First-principles data

compound; symmetry; method; formation energy [eV/atom]; measured
B2 AuZn; -; DFT-r2SCAN; -0.2; formation enthalpy -46.1 kJ/mol (298 K)
Mg4NiIn8Sn3As16; I-4m2; r2SCAN+rVV10; -0.3; -